First-principles data

diamond cubic Si (Fd-3m), Fe on Si's site, in its lowest form at each charge | DFT (r2SCAN) | relaxation volume (charge +1, Fermi level at the valence band top) 0.4 Å³ | relaxation volume (charge +1, Fermi level at the conduction band bottom) -2.4 Å³ | slope of the formation energy with tensile biaxial strain in the (001) plane (charge +1, Fermi level at the valence band top, minimum over orientations) -44 meV/% | slope of the formation energy with tensile biaxial strain in the (001) plane (charge +1, Fermi level at the valence band top, maximum over orientations) 78 meV/% | slope of the formation energy with tensile strain under uniaxial stress along [110] (charge +1, Fermi level at the valence band top, minimum over orientations) -20 meV/% | slope of the formation energy with tensile strain under uniaxial stress along [110] (charge +1, Fermi level at the valence band top, maximum over orientations) 36 meV/%
isolated neutral Br–Te atom pair, ΔE = E_pair − ΣE_atom, lowest electronic state identified | scalar-relativistic LDA (remark: not checked against measurements) | interaction energy (1.3 Å apart) 63.40 eV | interaction energy (1.4 Å apart) 41.79 eV | interaction energy (1.5 Å apart) 26.82 eV | interaction energy (1.6 Å apart) 16.48 eV | interaction energy (1.8 Å apart) 4.593 eV | interaction energy (2 Å apart) -0.697 eV
o-HfO2:Zr (Pca2₁, 75% of cations) with the dopants filling successive neighbouring cation planes stacked along [100], Zr24Hf8O64 simulation cell under stress-free conditions, homogeneous 180° switching with the roles of the ferroelectric and spacer layers reversed | DFT (PBEsol) (remark: not checked against measurements; another path to the same state is lower) | switching barrier 102.5 meV per formula unit
M-phase (P21/c) ZrO2 (011) film with 8 layers of metal ions and vacuum on both sides, 3 added O (peroxo) per side per 38 Å² cell | r²SCAN on r²SCAN+rVV10 geometries (remark: not checked against measurements) | surface energy (mean of both faces, relative to the crystal and free O2 at 0 K) 2.2 J/m2 | energy relative to the bulk monoclinic (P21/c) phase and free O2 at 0 K 657.0 meV per cation | energy change from the bare film (per O added as a peroxide, taking up O2, negative if favorable) 0.498 eV | magnitude of the difference between its faces' vacuum levels 0.01 eV
surface reaction CH2CHC* → CHCHC* + H* on the Si-terminated IrSi(011) surface (axes b < a < c) | rev-vdW-DF2 (remark: this method missed its lab check) | activation barrier from the adsorbed reactant 0.83 eV
a free-standing (010) film of 2 cation layers cut from antipolar orthorhombic (Pbca) Hf0.5Zr0.5O2, indexed on a 10.0 × 5.2 × 5.1 Å cell, Hf and Zr in alternate planes, bare | PBEsol on r²SCAN+rVV10 geometries (remark: not checked against measurements; the film left that phase as it relaxed, and what it became depends on the search) | excess energy per surface area (mean of both faces, relative to the crystal) 1.254 J/m² | energy relative to the bulk monoclinic (P21/c) phase 1033.9 meV per cation | magnitude of the difference between its faces' vacuum levels 0.04 eV
tetragonal Hf0.5Zr0.5O2:Ce (P42/nmc, Ce at 6.25% of cations), on a (111) polar-phase template at 0% epitaxial strain, in its own energetically favored orientation, one Hf15Zr15Ce2O64 quasirandom configuration | r²SCAN+rVV10 | density 8.226 g/cm³ | effective polar phonon frequency 177 cm-1
beta-Ga2O3 (C2/m), N on O's site next to N on O's site, charge 0, on the O site with 3 Ga at 1.84 to 1.94 Å, atom: O with 4 Ga at 1.87 to 2.10 Å, 2.7 Å from the defect | PBEsol ΔSCF on r²SCAN geometries (remark: such values missed their lab check) | core-level O 1s binding-energy shift (relative to the same site in the perfect crystal) -0.13 eV | core-level O 1s binding-energy shift (relative to the mean over O's sites in the perfect crystal) -0.02 eV
amorphous In-Ga-Zn-O (In:Ga:Zn = 2:3:1), Zn atom (bonded to 3 O; to 4 O without the defect; 2.53 Å from the defect) at an O vacancy holding one H (charge -1; as H on metal; the missing O was bonded to 2 In, 1 Ga and 1 Zn; nearest metals In at 1.5 Å, In at 1.8 Å, In at 2.6 Å, In at 2.8 Å and Ga at 3.4 Å) | HSE06 on r²SCAN geometries (remark: such values missed their lab check; a learned potential made the glass; metals trap two of the electrons, and in HSE06 such forms are almost never as stable as charge +1) | quadrupole coupling C_Q of ⁶⁷Zn 50.8 MHz
amorphous In-Ga-Zn-O (In:Ga:Zn = 4:1:1), In atom (bonded to 6 O at 2.11 to 2.30 Å), non-defective cell, melt-quench realization 2 | HSE06 on r²SCAN geometries (remark: such values missed their lab check, which had only other elements; a learned potential made the glass) | quadrupole coupling C_Q of ¹¹⁵In -149 MHz
amorphous InGaZnO4 with a low mass density of 4.75 g cm⁻³, Ga atom (bonded to 5 O at 1.83 to 2.12 Å), non-defective cell, melt-quench realization 6 | DFT (r2SCAN) (remark: such values missed their lab check; a learned potential made the glass) | quadrupole coupling C_Q of ⁷¹Ga -17.6 MHz | field-gradient asymmetry η 0.70
gaseous Ru(CO)4(PF3)⁻, doublet, anion of: tetracarbonyl(trifluorophosphine)ruthenium | ωB97X-D3(BJ) | Hirshfeld charge on the Ru atom 0.08 e | least positive Hirshfeld charge on one carbonyl ligand -0.33 e | most positive Hirshfeld charge on one carbonyl ligand -0.17 e | Hirshfeld charge on the trifluorophosphine ligand -0.19 e | Hirshfeld spin population on the Ru atom 0.23 | lowest Hirshfeld spin population on one carbonyl ligand 0.03
amorphous In-Ga-Zn oxide (In:Ga:Zn = 1:2:1), O atom (bonded to 1 In and 2 Ga at 1.85 to 2.06 Å), defect-free, quenched sample 2 | DFT (r2SCAN) (remark: such values missed their lab check; a learned potential made the glass) | quadrupole coupling C_Q of ¹⁷O 6.06 MHz | field-gradient asymmetry η 0.13
C54 TiSi2(001) / 7 atomic planes of N-terminated rock-salt TiN(111) / bcc Mo(110) junction, bottom → top, 7:18:20 in-plane cells, strain ε_max = 3.1%, twist between close-packed rows θ12 = 15° and θ23 = 0°, a < b < c | DFT (PBEsol) (remark: the same calculation in r2SCAN missed its lab check; an idealized interface; a lower structure may exist) | work of adhesion (between the lower TiSi2 and the TiN) 3.54 J/m² | work of adhesion (between the TiN and the upper Mo) 5.60 J/m²
β-Si3N4(0001) covered with NH2 (6.0 nm⁻²) and NH (6.0 nm⁻²), band of the Si-N stretch of NH2 bonded to Si (mixed with the motion of the slab's own bonds; 3 modes per cell) at the reacting site after the step N-H* + MoF6 → N-MoF5* + HF, computational cell 1.5 nm² in area | DFT (PBEsol) (remark: the product may have lower forms) | mean length of the stretching bonds 1.722 Å
trigonal Ta2C (P-3m1, No. 164), aluminum diffusion via vacancies, substituting for Ta, as a complex with a vacant Ta site | optB86b-vdW on r²SCAN geometries (remark: not checked against measurements) | solute-vacancy binding energy (positive if they attract) 0.58 eV
initially bare Ru(10-10), after adsorbing 13.1 O per nm², reaction H2O(g) → O(surface) + H2(g), 0.92 nm² cell | RPBE//r²SCAN+rVV10 (remark: r2SCAN+rVV10 missed its lab check; r2SCAN+rVV10's magnetism here may be an artefact) | mean reaction energy (from zero up to this coverage) 0.47 eV
H2SO4-assisted hydrolysis of the Si–N bond in the silicon nitride cluster model SiF3-N(SiH3)2 in aqueous solution, 3 additional explicit water molecules, 1 M preassociated etchant, associative pathway | ωB97M-V/C-PCM//B3LYP-D4 (remark: this method missed its lab check; the change with temperature is unreliable; ωB97M-V's Si-N barriers are far below those from measured etch rates) | log10 of the Eyring rate per bond in s⁻¹ (80 °C, 1 mol/L of preassociated etchant) 3.2 | log10 of the Eyring rate per bond in s⁻¹ (160 °C, 1 mol/L of preassociated etchant) 3.0
the aqueous cleavage of the Si-F bond of Si(SiH3)3-F (a cluster model of silicon after a halogen's etch) by HO2⁻ (keeping its O-O bond), 3 further explicit waters, etchant at 1 mol/L, associative path | ωB97M-V/SMD//B3LYP-D4 (remark: this method missed its lab check) | gas-phase electronic part of the Gibbs energy barrier at 25 °C 45.9 kJ/mol | continuum solvation part of the Gibbs energy barrier at 25 °C -0.3 kJ/mol | zero-point part of the Gibbs energy barrier at 25 °C -3.1 kJ/mol | thermal enthalpy part of the Gibbs energy barrier at 25 °C -1.0 kJ/mol | entropic (-TΔS) part of the Gibbs energy barrier at 25 °C 1.6 kJ/mol
amorphous SiO2 with 4.1 OH per nm², etch step (*O)2SiF(OH) + H2O(g) → (*O)SiF(OH)2 + *OH (H2O breaking the Si-O back bond), at a site where one Si atom starts bonded to F at 1.59, O at 1.59, O at 1.61, O at 1.63 Å, 1.45 nm² cell | ωB97M-V//r²SCAN+rVV10 with a CCSD(T) cluster correction (remark: not checked against measurements; one patch of a glass that a learned potential made; one site of one small amorphous model; the reference surface relaxed to a lower form; the surface is metastable, as it has a lower form) | adsorption energy before reaction (negative if bound) -0.75 eV | reaction energy (from the separated reactants to the product) -0.08 eV
clean Mo(110), reaction Mo(NtBu)2(NMe2)2 → Mo(NtBu)2(NMe2)* + NMe2* (Mo(NtBu)2(NMe2)2 = bis(tert-butylimido)bis(dimethylamido)molybdenum) at a full inhibitor layer of acetylacetone (enol) (bound by Hacac → C5H7O2* + ½ H2; 3.3 per nm²), less one molecule per cell,, 1.54 nm² of surface per supercell | r²SCAN+rVV10 | reacting Mo-N distance at the transition state (shorter of two) 2.63 Å | reacting Mo-N distance at the transition state (longer of two) 2.74 Å | reacting Mo-Mo distance at the transition state 4.26 Å
MgAl2O4 spinel, point defect B(i) | hybrid DFT (HSE06) (remark: a lower state may be missing; the host's gap may be too narrow; this method missed its lab check) | transition level above valence band (+3/+1) 4.52 eV | transition level below conduction band (+3/+1) 2.66 eV | transition level above valence band (+1/0) 5.28 eV | transition level below conduction band (+1/0) 1.90 eV | transition level above valence band (0/-1) 5.83 eV | transition level below conduction band (0/-1) 1.36 eV
the aqueous cleavage of the Si-O bond of Si(OH)2-O in the ring Si(OH)2O(Si(OH)2O) (a cluster model of strained SiO2) by OH⁻, 3 further explicit waters, etchant at 1 mol/L, associative path | ωB97M-V/SMD//B3LYP-D4 (remark: this method missed its lab check) | Gibbs energy of the reactant complex relative to the separated reactants (25 °C) -39.8 kJ/mol | Gibbs energy of the first transition state relative to the separated reactants (Si-O forms and 2 H transfers, 25 °C) 4.5 kJ/mol | Gibbs energy of the intermediate relative to the separated reactants (adduct, 25 °C) -64.4 kJ/mol | Gibbs energy of the second transition state relative to the separated reactants (Si-O breaks, 25 °C) -61.5 kJ/mol | Gibbs energy of the product complex relative to the separated reactants (25 °C) -112.6 kJ/mol
initially bare (100) surface of TiN after replacing 5.6 N per nm² with 3 F each, reaction N(surface) + 3 HF(g) → 3 F(surface) + NH3(g), periodic surface cell, 0.71 nm² in area | rev-vdW-DF2//r²SCAN+rVV10 (remark: not checked against measurements; a rebuilt layer, which a real surface needn't reach) | mean reaction energy (from zero up to this coverage) -3.19 eV | mean reaction energy (from 2.8 per nm² up to this coverage) -3.42 eV
near-interfacial V_O defect with one F atom added, a-Al2O3 on a-InGaZnO4, at a depth of 0.7 Å in amorphous InGaZnO4 from interface 2 | DFT (r2SCAN) (remark: one site in one model; shallow levels aren't counted) | stable charge across the gap of amorphous InGaZnO4 1 e
rutile-phase TiO2 containing 2 Sc in place of Ti and 1 vacant O site per 8 formula units, lowest-energy configuration found, (110) film coherently strained to MoO2, space group Cm, ideal rutile axes with a ≤ b, single domain at 0 K and constant strain | DFT-LDA (remark: the same calculation in r2SCAN+rVV10 missed its lab check; for one orientation of the dopants; undoped rutile TiO2 comes out much too soft) | permittivity between fields of ±1 MV/cm (normal to the film) 10.6 | polarization induced by 1 MV/cm (normal to the film, in the stiffer sense) 0.85 μC/cm² | energy density stored at 1 MV/cm (normal to the film, in the stiffer sense) 0.43 J/cm³
gas-phase reaction [ZnMe(OMe)]2 → 2 ZnMe(OMe) | ωB97M-V//PBE0-D3(BJ) (remark: not checked against measurements) | dissociation enthalpy at 298 K 154.6 kJ/mol | Gibbs energy of reaction at 298 K and 1 bar 108 kJ/mol | Gibbs energy of reaction at 500 K and 1 bar 73 kJ/mol | Gibbs energy of reaction at 700 K and 1 bar 39 kJ/mol
monoclinic P21/c Hf0.5Zr0.5O2 with 12.5% cation-site Sb doping and 3.12% of O sites vacant for charge compensation, zero stress, one Hf14Zr14Sb4O62 special quasirandom structure (SQS) | DFT (r2SCAN) (remark: not checked against measurements) | shortest edge of the pseudocubic cell 5.182 Å | middle edge of the pseudocubic cell 5.182 Å | longest edge of the pseudocubic cell 5.402 Å
CH3NCHC(CH2)O on Ni-terminated δ-Ni2Si(100), axes b < a < c | r²SCAN+rVV10//rev-vdW-DF2 (remark: the same calculation in rev-vdW-DF2 missed its lab check) | formation energy (against CH4(g), H2O(g), NH3(g) and H2(g)) 4.13 eV
isolated neutral O–Tl atom pair, energy: CM frame, scattering: classical, potential: repulsive part, state: lowest found | scalar-relativistic Hartree-Fock (remark: not checked against measurements) | momentum-transfer cross section (at 100 eV) 3.30 Å² | momentum-transfer cross section (at 300 eV) 1.98 Å² | momentum-transfer cross section (at 1000 eV) 1.01 Å² | momentum-transfer cross section (at 3000 eV) 0.488 Å²
Mo(CO)6-treated amorphous TiO2 (4.1 OH/nm², Mo(CO)5 adsorbed, CO released), reaction Mo(CO)5* + H2 → Mo(CO)4(H2)* + CO, 1.46 nm² of surface per supercell | HSE06-D3(BJ)//r²SCAN+rVV10 (remark: not checked against measurements; one patch of a glass that a learned potential made) | reaction energy (from the separated reactants to the adsorbed products) 0.63 eV | reaction energy (from the separated reactants to the separated products) 0.83 eV | desorption energy of the gaseous product 0.20 eV
extra Al atom in amorphous sp²-bonded BN, +3 charge state, Fermi level at the middle of the gap, averaged over supercells using the most stable site in each | DD-PBE0 on r²SCAN geometries (remark: not checked against measurements; the glass is a bond-switching model; the glass settled further in some cells) | solution energy (against a free Al atom) -3.41 eV